compound; functional; thermal trap depth of the first electron [eV]; structural relaxation energy associated with the first electron [eV]
Mg–vacancy pair in polar HfO2 (four-coordinated vacancy site, Δμ(O) = −3 eV); HSE06; 1.93; 1.32